At the HSE06 level, Ag2Hg2US6 [C2/m] shows a calculated electronic band gap of 1.20 eV.

At the HSE06 level, Y3Mg2Sb3O14 [R-3m] shows a calculated electronic band gap of 4.88 eV.

At the HSE06 level, Zn2Mn(AsO4)2 [P-1] shows a calculated electronic band gap of 3.07 eV.

At the HSE06 level, Cs5As2Cl2 [Cmce] shows a calculated electronic band gap of 0.78 eV.

According to r2SCAN, LaAu2GaGe [P4/nmm] has a calculated electronic band gap of 0.00 eV.

At the HSE06 level, Sr2ZnNbO6 [R-3] shows a calculated electronic band gap of 0.00 eV.

According to HSE06, TbTm3(PO4)4 [Cm] (remark: 4f levels left out) has a calculated electronic band gap of 8.08 eV.

According to r2SCAN, MnPt7 [Fm-3m] has a calculated electronic band gap of 0.00 eV.

At the r2SCAN level, K2SrZn2O4 [C2/m] shows a calculated electronic band gap of 2.47 eV.

At the HSE06 level, C10H9O3N2Cl·H2O [P1] shows a calculated electronic band gap of 3.78 eV.

At the r2SCAN level, HfTiNbPd [P4mm] shows a calculated electronic band gap of 0.00 eV.

According to HSE06, Rb8Br5Cl3 [R-3m] has a calculated electronic band gap of 5.66 eV.

At the r2SCAN level, TiPd12Bi3 [P4/mmm] shows a calculated electronic band gap of 0.00 eV.

According to HSE06, BaSrSnSe4 [Ama2] has a calculated electronic band gap of 2.86 eV.

According to HSE06, ZnCoPuO6 [P-31c] has a calculated electronic band gap of 2.35 eV.

According to HSE06, CsHgScCl6 [P312] has a calculated electronic band gap of 4.07 eV.